DFT results

Formula & Symmetry & Functional & Average volume per atom [Å³/atom] \\
\hline
Li(CF4)2(PF6) & No. 146 & r2SCAN+rVV10 & 12 \\
Sr2MgIn2N4 & No. 15 & r2SCAN & 16 \\